Simulation summary

[B3LYP-D4/C-PCM] aqueous cleavage of the Si-Si bond of SiH3-SiH3 (a cluster model of silicon) by HF with H3O⁺, 3 further explicit waters, etchant at 1 mol/L, its parts already together, direct path with no adduct (remark: this method missed its lab check): ΔG(lower → upper point) at T = 25 °C using the barrier-determining pair from ωB97M-V = 153.8 kJ/mol
[B3LYP-D4/C-PCM] aqueous cleavage of the Si-Cl bond of Si(OSiH3)3-Cl (a cluster model of SiO2 with leftover Cl) by water, 3 further explicit waters, in pure water, direct path with no adduct (remark: this method missed its lab check): ΔG(lower → upper point) at T = 25 °C using the barrier-determining pair from ωB97M-V = 53.6 kJ/mol
[B3LYP-D4/C-PCM] aqueous cleavage of the Ga-O bond of [Ga(OH)3-OSi(OH)3]⁻ (a cluster model of a silicate of Ga) by acid hydrolysis with H3O⁺, 3 further explicit waters, etchant at 1 mol/L, hydrolysis (remark: this method missed its lab check; the metal has fewer neighbors than in many solids, so may react far more easily than its film; the metal may hold too few waters; ωB97M-V's barriers on metals are below measured ones; forms with a further bridge, which can be much lower, were left out): ΔG(lower → upper point) at T = 25 °C using the barrier-determining pair from ωB97M-V = 42.6 kJ/mol
[B3LYP-D4/C-PCM] silicon–fluorine bond scission in Si(OH)F2-F on reaction with OH⁻ under aqueous conditions, 3 further explicit waters, etchant at 1 mol/L, associative path (remark: this method missed its lab check): ΔG(lower → upper point) at T = 25 °C using the barrier-determining pair from ωB97M-V = 51.5 kJ/mol
[B3LYP-D4/C-PCM] reaction of H3O⁺(aq) with the SiCN model cluster Si(CH2SiH3)(OH)2-NHSiH3 that hydrolyzes the Si–N bond, 3 further explicit waters, etchant at 1 mol/L, associative path (remark: this method missed its lab check; ωB97M-V's Si-N barriers are far below those from measured etch rates): ΔG(lower → upper point) at T = 25 °C using the barrier-determining pair from ωB97M-V = 55.7 kJ/mol
[B3LYP-D4/C-PCM] aqueous cleavage of the Ge-O bond of Ge(OH)3-OSiH3 (a cluster model of SiGe's oxide) by HO2⁻ (keeping its O-O bond), 3 further explicit waters, etchant at 1 mol/L, associative path (remark: this method missed its lab check): ΔG(lower → upper point) at T = 25 °C using the barrier-determining pair from ωB97M-V = 36.5 kJ/mol
[B3LYP-D4/C-PCM] the aqueous cleavage of the Si-Br bond of Si(SiH3)3-Br (a cluster model of silicon after a halogen's etch) by F⁻, 3 further explicit waters, etchant at 1 mol/L, associative path (remark: this method missed its lab check; rough, as its top isn't a saddle): ΔG(lower → upper point) at T = 25 °C using the barrier-determining pair from ωB97M-V = 54.1 kJ/mol
[B3LYP-D4/C-PCM] acid hydrolysis of the Si-O bond in the silicon oxynitride cluster model SiF3-OSi(NH2)3 by aqueous H3O⁺, 3 further explicit waters, etchant at 1 mol/L, associative path (remark: this method missed its lab check): ΔG(lower → upper point) at T = 25 °C using the barrier-determining pair from ωB97M-V = 39.4 kJ/mol
[B3LYP-D4/C-PCM] the aqueous cleavage of the Si-O bond of Si(OH)3-OSiH3 (a cluster model of SiO2) by HF, 6 further explicit waters, etchant at 1 mol/L, associative path (remark: this method missed its lab check): ΔG(lower → upper point) at T = 25 °C using the barrier-determining pair from ωB97M-V = 60.7 kJ/mol
[B3LYP-D4/C-PCM] the aqueous cleavage of the Si-O bond of Si(CH3)2F-OSiH3 (a cluster model of a low-k organosilicate) by HF with H3O⁺, 3 further explicit waters, etchant at 1 mol/L, its parts already together, direct path with no adduct (remark: this method missed its lab check; a lower path may exist): ΔG(lower → upper point) at T = 25 °C using the barrier-determining pair from ωB97M-V = 96.3 kJ/mol
[B3LYP-D4/C-PCM] aqueous oxidation of the Si-B bond of Si(OH)3-BH3⁻ (a cluster model of boron-doped silicon) by H2O2, 3 further explicit waters, etchant at 1 mol/L, one-step oxidation (remark: this method missed its lab check; B3LYP-D4 and ωB97M-V disagree, so the saddle may be misplaced): ΔG(lower → upper point) at T = 25 °C using the barrier-determining pair from ωB97M-V = 112.6 kJ/mol
[B3LYP-D4/C-PCM] aqueous cleavage of the B-O bond of B(OH)2-OSi(OH)3 (a cluster model of borosilicate glass) by acetic acid, 3 further explicit waters, etchant at 1 mol/L, associative path (remark: this method missed its lab check): ΔG(lower → upper point) at T = 25 °C using the barrier-determining pair from ωB97M-V = 57.8 kJ/mol